Calculated properties

GFN1-xTB (tight binding) gives monoclinic ordered InAs0.5P0.5 in #8 a mixing enthalpy with respect to P63mc InP and P63mc InAs of -23.74 meV/atom.